YScTe4 [No. 5] by DFT (r2SCAN) → V/N 29 Å³/atom
WV3O8 [No. 10] by r2SCAN+rVV10 (remark: doubtful: it includes the strain energy of another functional's geometry) → ΔEf -2.6 eV atom⁻¹